LDA predicts that Mg substituting for Li in LiZnP (space group F-43m) (1 in 16) has an energy of substitution of 1.85 eV.
PET-OMat-S (machine-learned potential) gives a Sn_Sb center in TiSb2 (space group I4/mcm) (on 1 of 16 sublattice sites) an energy of substitution of 0.16 eV.
MACE-MPA-0 (machine-learned potential) gives Si substituting for As (next to 3 Cr and 6 Ni) in CrNiAs (space group P-62m) (1 in 9) an energy of substitution of -0.70 eV.
BLYP predicts that Se substituting for P in zinc-blende GaP (space group F-43m) (1 in 16) (remark: doubtful: it includes the strain energy of another functional's geometry) has an energy of substitution of 0.90 eV.
PBEsol predicts that Sb substituting for Si (site 3 of 3) in SnSi3Ge4 (space group C2) (1 in 12) has an energy of substitution of 0.81 eV.
PBEsol gives a Zn_Ga center (site 2 of 5) in Ga5AlAs6 (space group P3m1) (on 1 of 15 sublattice sites) an energy of substitution of 0.68 eV.
PBEsol predicts that P substituting for N in rock-salt ZrN (space group Fm-3m) (1 in 16) has an energy of substitution of 3.25 eV.
LAK gives Cd substituting for Al (site 1 of 4) in GaAl4P5 (space group Cm) (1 in 12) (remark: doubtful: it includes the strain energy of another functional's geometry) an energy of substitution of 2.34 eV.
SevenNet-l3i5 (machine-learned potential) predicts that a Ga_Si center in ordered Sn1.5Si1.5N4 (space group P-6) (on 1 of 6 sublattice sites) has an energy of substitution of 2.39 eV.
MACE-MPA-0 (machine-learned potential) gives a P_Ge center in Si4GeC3 (space group P-43m) (on 1 of 4 sublattice sites) an energy of substitution of -1.10 eV.
r2SCAN predicts that a Sb_Pb center in fluorite-type PbF2 (on 1 of 8 sublattice sites) has an energy of substitution of 2.81 eV.
r2SCAN gives a N_C center (site 2 of 2) in Zr5Al2C3 (space group C2/m) (on 1 of 9 sublattice sites) (remark: doubtful: it includes the strain energy of another functional's geometry) an energy of substitution of -1.91 eV.